Computed values

Q: What does r2SCAN meta-GGA give for Dy₄MgBi₅ (P3m1, no. 156)?
A: The volumetric mass density is 8.87 g/cm³ and the electronic density of states at the Fermi level N(EF) is 0.308 per eV per atom.

Task: estimate the r2SCAN meta-GGA result for Ru₂Ir₂Zn (P-3m1, no. 164).
Answer: volumetric mass density 15.70 g/cm³, atomisation energy per atom 5.76 eV/atom and electronic density of states at the Fermi level N(EF) 0.56 per eV per atom